- S impurity at the hcp Ru (11-21)[1-100] symmetric tilt GB, occupying Ru lattice sites, 2.39 solutes per nm²: PBEsol + Landauer transport (remark: the same calculation in r2SCAN missed its lab check on pure metals' clean boundaries; may not be converged) ΔRA relative to the clean boundary 0.233 fΩ m², Sharvin-corrected specific resistance 0.630 fΩ m², mean electron reflectivity 49.6 %, area-normalized Landauer conductance 0.7867 ×10¹⁵ S/m²
- amorphous InGaZnO4, Ga atom (bonded to 4 O; 3.16 Å from the defect) at an O vacancy holding one H (charge +1; as H on metal; the missing O was bonded to 3 In and 1 Ga; nearest metals In at 1.9 Å, In at 2.1 Å, Ga at 2.4 Å, In at 2.4 Å and Ga at 3.3 Å): r²SCAN (remark: such values missed their lab check; a learned potential made the glass; includes a lasting rearrangement of the glass; the sign means little, as η is near 1) C_Q (e²qQ/h) of ⁷¹Ga 22.1 MHz, asymmetry parameter η of the electric field gradient tensor 0.93